Simulation summary

Task: estimate the r2SCAN+rVV10 result for free-standing rs-MgO(100) (bulk space group Fm-3m, thickness of 6 cation layers) (uncovered surfaces) (remark: not checked against measurements).
Answer: tensile surface stress along the 2.96 Å in-plane lattice vector (compression negative) 3.50 N/m, surface stress perpendicular to the 2.96 Å cell edge (tensile positive) 3.50 N/m and magnitude of the surface stress f_xy (x along the 2.96 Å cell edge) 0.00 N/m